DFT results

Crystal  Symmetry  Case  Theory  Remark  Result
double perovskite InAgCs2Br6  -  -  DFT-r2SCAN  -  calculated gap between filled and empty levels 0.730 eV
ordered In0.75Ga0.25As  R3m  Hg_In (site 3 of 3), 1/12 substitution  DFT-PBEsol  -  calculated gap between filled and empty levels 0.000 eV
2H-WSe2  -  Cl_Se, 1/16 substitution  DFT-PBE  -  calculated gap between filled and empty levels 0.000 eV
2H-AgGaO2  P63/mmc  Sn substituting for Ga, 25% Sn  DFT (LDA)  -  calculated gap between filled and empty levels 0.000 eV
Hg6CdSe2Te5  R3m  Sb_Te (site 5 of 5), 20% Sb doping  DFT-PBE  -  calculated gap between filled and empty levels 0.000 eV
GaIn2Sb3  Pm  Sn_Sb (site 2 of 6), 1/12 substitution  LAK  -  calculated gap between filled and empty levels 0.000 eV
GeSi2  P-3m1  C_Ge, 1/8 substitution  DFT-PBEsol  -  calculated gap between filled and empty levels 0.093 eV
ordered InP0.25As0.5Sb0.25  P3m1  Se_P, 1/4 substitution  DFT-r2SCAN  -  calculated gap between filled and empty levels 0.000 eV
ordered Si0.5Ge0.5  Pmma  F_i^0, +3% equibiaxial strain in (010) ∥ cubic {110}, supercell size: 32 atoms  GFN1-xTB (tight binding)  -  calculated gap between filled and empty levels 0.000 eV
PbIn6Sr3As5  P31m  small pair separation  DFT (LDA)  -  calculated gap between filled and empty levels 0.000 eV
In2PN  P-4m2  As_P, 1/8 substitution  PW91  -  calculated gap between filled and empty levels 0.000 eV
AlGa5As6  Cm  Sn_Ga (site 3 of 3), 20% Sn doping  revTPSS  -  calculated gap between filled and empty levels 0.000 eV
AlGa2P2As  P3m1  Si_As, 1/4 substitution  r2SCAN0  -  calculated gap between filled and empty levels 0.000 eV
C  Fmmm  V_C^0, cell size N_atoms = 24  HSEsol  doubtful: the moment doesn't fit the electron count, so bands are partly filled on this k-mesh  calculated gap between filled and empty levels 0.000 eV; net spin moment of the cell 0.667 μB; largest spin moment on one atom 0.276 μB
ordered MoSSe0.25Te0.75  P3m1  V_S^0 (site 1 of 4), cell size N_atoms = 36  PBE+D3(BJ)  -  calculated gap between filled and empty levels 0.000 eV
SnCu4P10  R3m  O_P (site 1 of 4), 1/20 substitution  DFT (LDA)  -  calculated gap between filled and empty levels 0.000 eV